According to DFT-PBE, 4H-GeC (space group P6₃mc, hexagonal) (P63mc (form 1) before relaxation) (remark: doubtful: it includes the strain energy of another functional's geometry) has a ΔE relative to R3̄m of -99.90 meV per atom. At the DFT-PBE level, CaGe₂ (space group P3̄m1, trigonal) shows a ΔE relative to R3̄m of 16.74 meV per atom. According to PET-OMat-S (machine-learned potential), Ni3Fe (space group Fm-3m) has a ΔE relative to R3̄m of 48.61 meV per atom. At the WC level, wurtzite MgO (space group P63mc) (remark: doubtful: it includes the strain energy of another functional's geometry) shows a ΔE relative to R3̄m of 54.86 meV per atom.